Formula & System & Functional & Remark & Mean CN_eff(Y) & Mean Y–ligand bond length [Å] & Average atoms-in-molecules (AIM) charge on yttrium [e] & Distance between the two closest Y atoms [Å] & Nearest oxygen vacancy–yttrium distance [Å] & Average change in bond vectors far from the dopants [Å] \\
\hline
free-standing (101) slab of tetragonal (P42/nmc) Hf$_{0.5}$Zr$_{0.5}$O$_2$ with 6 cation layers & indexed on a 3.6 × 3.6 × 5.2 Å cell, Hf and Zr in alternate planes, bare, doped with 2 Y for Hf and 1 O vacancy per 45 Å² cell, dopants in the second cation layer & r²SCAN+rVV10 & not checked against measurements & 7.6 & 2.322 & 2.26 & 3.62 & 4.03 & 0.04 \\
free-standing (101) slab of tetragonal (P42/nmc) HfO$_2$ with 6 cation layers & indexed on a 3.6 × 3.6 × 5.2 Å cell, bare, doped with 2 Y for Hf and 1 O vacancy per 45 Å² cell, dopants in the outermost cation layer & r²SCAN+rVV10 & not checked against measurements; the doped film is only metastable & 6.4 & 2.338 & 2.26 & 3.50 & 4.05 & 0.02 \\